{"formula": "Ba5PbMo4O18", "sg": "C2", "xc": "HSE06", "net magnetization [Bohr magnetons per atom]": 0.0}
{"formula": "PrCo2Ge2", "sg": "I4/mmm", "xc": "r²SCAN", "remark": "4f moments left out", "net magnetization [Bohr magnetons per atom]": 0.0}
{"formula": "CdMoTeO6", "sg": "P-421m", "xc": "G0W0 with the Bethe-Salpeter equation (from r2SCAN)", "theoretical optical bandgap at the G0W0/BSE level [eV]": 4.23, "lowest direct excitonic transition energy from G₀W₀ and the Bethe–Salpeter equation [eV]": 4.30, "theoretical binding energy of the exciton associated with the optical gap [eV]": 0.82, "experiment": "band gap = 3.59 eV (tetragonal)"}
{"formula": "NiP4O11", "sg": "P-1", "case": "neutral O vacancy, O-rich", "xc": "r2SCAN+U", "defect formation enthalpy ΔHf [eV]": 3.8}
{"formula": "Zr2Ni3", "sg": "Fdd2", "xc": "r²SCAN", "incompressibility [GPa]": 157}
{"formula": "tetragonal PbTeO3", "xc": "r²SCAN", "formation energy per atom [eV per atom]": -1.2}
{"formula": "BaY15Pt16P16", "sg": "Fmm2", "case": "temperature: 1200", "xc": "PET-MAD, by classical dynamics", "mean CLTE, 300 K to 1200 K (MD, universal potential) [10⁻⁶/K]": 11.9}
{"formula": "Cu2ZnSiTe4", "sg": "I-4", "xc": "r²SCAN", "average volume per atom [Å^3/atom]": 27}